## Mg$_{8}$ZnN$_{6}$ [P6$_{3}$/mcm], substitutional sodium impurity at the zinc site
r²SCAN, against HSE06's band edges results
E$_{A}$ − E$_{V}$: 0.96 eV
min(E$_{T}$ − E$_{V}$, E$_{C}$ − E$_{T}$) for the deepest defect level: 0.96 eV

## Cd2ZnTe3 [Cc], N on Te's site
a hydrogen-like model (on r²SCAN+rVV10's band mass) results
remark: a hydrogen-like estimate
E$_{A}$ − E$_{V}$: 0.05 eV
min(E$_{T}$ − E$_{V}$, E$_{C}$ − E$_{T}$) for the deepest defect level: 0.05 eV

## magnesium sesquicarbide [Pnnm], interstitial phosphorus
r²SCAN, against HSE06's band edges results
E$_{A}$ − E$_{V}$: 1.28 eV
min(E$_{T}$ − E$_{V}$, E$_{C}$ − E$_{T}$) for the deepest defect level: 1.14 eV

## zinc-blende indium phosphide, substitutional manganese impurity at the indium site
r²SCAN, against HSE06's band edges results
E$_{A}$ − E$_{V}$: 0.25 eV
min(E$_{T}$ − E$_{V}$, E$_{C}$ − E$_{T}$) for the deepest defect level: 0.25 eV